Computed values

In4Ga4P3As5 in Pm, Bi substituting for As (site 3 of 5), 1 in 10 | HSE06 | energy of substitution 1.25 eV
r-TiAl2, point defect Ag_Al (next to 8 Al and 4 Ti), 1/16 substitution | r²SCAN | energy of substitution 0.65 eV
monoclinic Ta3WS7Se in Cm, point defect Br_S (site 2 of 7), 1/21 substitution | HSE06+D3(BJ) | energy of substitution -0.19 eV
monoclinic Hf5Ga2C3 in C2/m, point defect B_C (site 2 of 2), 1/9 substitution | optPBE-vdW (remark: doubtful: it includes the strain energy of another functional's geometry) | energy of substitution 1.34 eV
BaLa2ZnO5 in I4/mcm, Ga substituting for Zn, 1 in 4 | PBEsol | energy of substitution 0.94 eV
filled skutterudite EuFe4Sb12, point defect Mn_Fe, 1/8 substitution | r²SCAN (remark: not the ground state; doubtful: the cells may be in different spin or electronic states, so their differences needn't come from the stated change) | energy of substitution -1.02 eV
rhombohedral In3GaAl3P7 in R3m, point defect Sn_In (site 1 of 3), 1/9 substitution | r²SCAN | energy of substitution 1.62 eV
cubic CaSiO3 perovskite, point defect Ru_Si, 1/7 substitution | r2SCAN+rVV10 | energy of substitution 6.70 eV
cubic PdCu4Sb in F-43m, point defect Pt_Cu, 1/16 substitution | PET-OMat-S (machine-learned potential) | energy of substitution -0.29 eV
BiB₂O₄F in P3₂, Zn dopant on a B site (next to 1 F and 3 O), 1-in-6 replacement | SevenNet-l3i5+D3(BJ) (machine-learned potential) | energy of substitution 4.72 eV
cubic WAl12 in Im-3, point defect Cu_Al, 1/48 substitution | r2SCAN+SOC (remark: doubtful: it includes the strain energy of another functional's geometry) | energy of substitution 0.49 eV
monoclinic MgZn3W4O16 in P2, point defect Se_O (site 8 of 8), 1/32 substitution | TM (remark: doubtful: it includes the strain energy of another functional's geometry) | energy of substitution 4.63 eV